Mg1 O6 Ru2 (No. 150) (at 300 kelvin) was studied in r²SCAN, where its third- to second-order force ratio F_3/F_2 in percent at classical thermal displacements equals 15, its four-phonon share of heat-carrying phonon scattering in per cent equals 2 and its tunnelling contribution as a percentage of thermal conductivity equals 4.
Within r²SCAN, Cu2 Se1 Si1 Te2 (No. 36) (at 300 kelvin) is found to have a third- to second-order force ratio F_3/F_2 in percent at classical thermal displacements of 23, a four-phonon share of heat-carrying phonon scattering in per cent of 13 and a tunnelling contribution as a percentage of thermal conductivity of 2.
Ag2 Cd1 O4 (No. 88) (at 600 kelvin) was studied in r²SCAN, where its third- to second-order force ratio F_3/F_2 in percent at classical thermal displacements equals 22, its four-phonon share of heat-carrying phonon scattering in per cent equals 16 and its tunnelling contribution as a percentage of thermal conductivity equals 14.
Cr4 Mn1 Te8 Zn1 (No. 216) (at 300 kelvin) was studied in r2SCAN+rVV10, where its third- to second-order force ratio F_3/F_2 in percent at classical thermal displacements equals 18, its four-phonon share of heat-carrying phonon scattering in per cent equals 7 and its tunnelling contribution as a percentage of thermal conductivity equals 1.
Within r2SCAN+U, Lu2NiMnO6 (P21/c) (at 300 K) is found to have a third- to second-order force ratio F_3/F_2 in percent at classical thermal displacements of 14, a four-phonon share of heat-carrying phonon scattering in per cent of 9 and a tunnelling contribution as a percentage of thermal conductivity of 6.
Ir1 Si1 Ta1 (No. 216) (at 600 kelvin) was studied in r²SCAN, where its third- to second-order force ratio F_3/F_2 in percent at classical thermal displacements equals 15, its four-phonon share of heat-carrying phonon scattering in per cent equals 6 and its tunnelling contribution as a percentage of thermal conductivity equals 1.